Computed values

## rhombohedral Ba7Sn(BO3)6 in R-3
r²SCAN results
average QTAIM charge of Ba: 1.63 e
average QTAIM charge of Sn: 2.61 e
average QTAIM charge of B: 2.39 e
average QTAIM charge of O: -1.58 e